{"compound": "GdScH2Cl4", "space_group": "P-6m2", "method": "r²SCAN+rVV10", "splitting between the top valence band and the next same-spin band [eV]": 0.54}
{"compound": "Li3Mo(PO4)2", "space_group": "C2/m", "method": "r²SCAN+U", "splitting between the top valence band and the next same-spin band [eV]": 0.03}
{"compound": "LaMo2F11", "space_group": "Ibam", "method": "r²SCAN+U", "splitting between the top valence band and the next same-spin band [eV]": 0.00}
{"compound": "Ba3ErNp2O9", "space_group": "Cm", "method": "r2SCAN meta-GGA", "splitting between the top valence band and the next same-spin band [eV]": 0.05}
{"compound": "Ni3CoF8", "space_group": "C222", "method": "r²SCAN+U", "splitting between the top valence band and the next same-spin band [eV]": 0.00, "ΔE to VB top of opposite spin [eV]": 0.69}
{"compound": "C8H6Br2Cl2CuN4", "space_group": "P21/c", "method": "r²SCAN+rVV10", "splitting between the top valence band and the next same-spin band [eV]": 0.00}
{"compound": "Zn2NiF6", "space_group": "C2/m", "method": "r²SCAN+U", "splitting between the top valence band and the next same-spin band [eV]": 0.01}
{"compound": "MgMn2O4", "space_group": "Imma", "method": "r²SCAN+U", "splitting between the top valence band and the next same-spin band [eV]": 0.39}
{"compound": "C4H12CuN8", "space_group": "P-1", "method": "r²SCAN+rVV10", "splitting between the top valence band and the next same-spin band [eV]": 0.07}
{"compound": "Ra3Nb2VO9", "space_group": "P-3m1", "method": "r²SCAN+U", "splitting between the top valence band and the next same-spin band [eV]": 0.09}
{"compound": "Na5NiO2S", "space_group": "P4/mmm", "method": "r2SCAN meta-GGA", "splitting between the top valence band and the next same-spin band [eV]": 0.31}
{"compound": "VBr2", "space_group": "P-3m1", "method": "r²SCAN+U+rVV10", "splitting between the top valence band and the next same-spin band [eV]": 0.00}
{"compound": "Ba2LaCr2TaO8", "space_group": "P4/mmm", "method": "r²SCAN+U", "splitting between the top valence band and the next same-spin band [eV]": 0.23}
{"compound": "Cs2SnVCl6", "space_group": "Fm-3m", "method": "r²SCAN+U+rVV10", "splitting between the top valence band and the next same-spin band [eV]": 0.00}
{"compound": "Na2CuBr4", "space_group": "C2/m", "method": "r²SCAN+rVV10", "splitting between the top valence band and the next same-spin band [eV]": 0.15}
{"compound": "Cu8Fe2O5(PO4)4", "space_group": "C2", "method": "r²SCAN+U", "splitting between the top valence band and the next same-spin band [eV]": 0.00}
{"compound": "CuMg4O5", "space_group": "C2/m", "method": "r2SCAN meta-GGA", "splitting between the top valence band and the next same-spin band [eV]": 0.06}
{"compound": "NaGdTe2", "space_group": "R-3m", "method": "r²SCAN+rVV10", "splitting between the top valence band and the next same-spin band [eV]": 0.00}
{"compound": "FeAl2Se3S", "space_group": "P1", "method": "r2SCAN meta-GGA", "splitting between the top valence band and the next same-spin band [eV]": 0.86}
{"compound": "olivine LiCoPO4", "method": "r²SCAN+U", "splitting between the top valence band and the next same-spin band [eV]": 0.00}
{"compound": "RbTl2MoBr8", "space_group": "P2/m", "method": "r²SCAN+U+rVV10", "splitting between the top valence band and the next same-spin band [eV]": 0.32}
{"compound": "CaRuVO6", "space_group": "P-31c", "method": "r2SCAN meta-GGA", "splitting between the top valence band and the next same-spin band [eV]": 0.00}
{"compound": "Cs2SrVCl6", "space_group": "Fm-3m", "method": "r²SCAN+U+rVV10", "splitting between the top valence band and the next same-spin band [eV]": 0.00}
{"compound": "LaCo2PaO6", "space_group": "R-3", "method": "r²SCAN+U", "splitting between the top valence band and the next same-spin band [eV]": 0.00}